Computed values

| Formula | Symmetry | System | Functional | Remark | Result |
|---|---|---|---|---|---|
| La8Bi3Te4Se | R-3m | - | r²SCAN | - | electronic density of states near the Fermi level (within about 0.4 eV) 0.549 states/eV per atom |
| Sc₂Pd₃Au₄ | C2/m | - | r²SCAN | - | unit cell dimension a 9.268 Å; lattice parameter b 4.078 Å; unit-cell parameter c 8.567 Å; density 13.09 g/cm³; ⟨d_NN⟩ 2.820 Å; conventional-cell β 110.3 ° |
| HfZr2TiS8 | P2 | sheet, 2 layers | mBEEF | - | calculated smallest direct gap 1.194 eV |
| Fe₃Ir₈ | C2/m | - | GGA-PBEsol | - | electronic density of states near the Fermi level (within about 0.4 eV) 1.058 states/eV per atom; spin polarization around the Fermi energy 1.11 %; largest local magnetic moment (spin contribution) 2.342 Bohr magnetons |
| YRhBi₂(100) surface | P4/nmm | 6.8 Å thick | r2SCAN+SOC | - | E_surf 0.69 J/m^2 |
| NiRhF6 | R-3 | Pt substituting for Ni, 1 in 4 | GGA-PBEsol | - | substitution energy 1.99 eV |
| ZrCuGa | Pnma | - | HISS | - | electronic density of states near the Fermi level (within about 0.4 eV) 0.486 states/eV per atom |
| Ti₂VMo₂ | - | (0001) slab, ≈14-Å-thick layer with the outermost Ti substituted by Sc, indices in the ordered crystal's lattice basis | r²SCAN | - | electronic density of states near the Fermi level (within about 0.2 eV) 0.990 states/eV per atom |
| B2 VRu | Pm-3m | Lu substituting for V, 1 in 16 | GGA-PBEsol | doubtful | electronic density of states near the Fermi level (within about 0.4 eV) 1.433 states/eV per atom |
| Cd₅Zn₂S₄Se₃ | R3m | neutral vacant cadmium site (Va_{Cd}) (site 5 of 5), 42-atom simulation cell, with respect to the elemental phases | r2SCAN+D4 | - | defect formation energy 3.30 eV |
| TiNb₆Ga | Amm2 | aluminum-for-gallium substitution (Al_{Ga}), 1 of 4 replaced | r²SCAN | - | electronic density of states near the Fermi level (within about 0.4 eV) 1.004 states/eV per atom |
| MgNi₂Si₂(100) surface | I4/mmm | 11.4 Å thick | HSE | doubtful: it includes the strain energy of another functional's geometry | E_surf 1.38 J/m^2 |
| Na₂Li₂CaBi₂(11-20) surface | R-3m | 12.3 Å thick | GGA-PBEsol | - | IP 3.71 eV |
| Ni₄CuAl₅(110) surface | P4/mmm | 8.2 Å thick | HSE | doubtful | electronic density of states near the Fermi level (within about 0.2 eV) 0.323 states/eV per atom |
| CuSn2GaO4 | C2/m | (100) surface, 16.9 Å film | HSE | - | electron affinity χ 3.01 eV |
| Hf2TaSe3Te3 | Cm | - | LDA | doubtful: it includes the strain energy of another functional's geometry | formation energy -0.86 eV atom⁻¹ |
| Zr₄Ni₇Ge₆ | Im-3m | gallium-for-germanium substitution (Ga_{Ge}), 1 of 12 replaced | r²SCAN | - | electronic density of states near the Fermi level (within about 0.4 eV) 0.750 states/eV per atom |
| ThPo₂Br₂(001) surface | C2/m | 13.5 Å thick | PET-MAD-S 1.6 (machine-learned potential) | - | E_surf 0.07 J/m^2 |
| Sr2InAs2 | Cc | neutral H interstitial, 30-atom cell, from the pure elements | r2SCAN+SOC | doubtful: it includes the strain energy of another functional's geometry | defect formation energy -0.30 eV |
| Y₅Au₄Al(101) surface | P4/mmm | 13.9 Å thick | GGA-PBEsol | - | E_vac − E_F 3.63 eV |
| Mg₂AuSn(110) surface | P4/mmm | 11.5 Å thick | GGA-PBEsol | - | calculated electronic band gap 0.00 eV |
| Y2Pt4Al3Ge | P-4m2 | neutral Ge interstitial, 30-atom cell | HSE | - | electronic density of states near the Fermi level (within about 0.4 eV) 0.366 states/eV per atom |
| PaP2 | P4/nmm | - | HSE12s | - | electronic density of states near the Fermi level (within about 0.4 eV) 0.360 states/eV per atom |
| cadmium gallate (CdGa₂O₄) | Ama2 | nitrogen-for-oxygen substitution (N_{O}) (site 1 of 3), 1 of 24 replaced | r²SCAN | - | substitution energy 4.84 eV |